First-principles data

According to PBEsol+DMFT, a neutral Ni-on-Ag antisite defect in NiAgS4 in P2/c (calculated in a cell of 24 atoms) has a largest persistent d-electron local moment in the paramagnet of 0.557 Bohr magnetons and a max. instantaneous d moment of 1.145 Bohr magnetons.
At the PBEsol level, a neutral H interstitial in Y2RuNiGa4 in Amm2 (32-atom cell, from the pure elements) shows an energy of formation of -0.32 eV.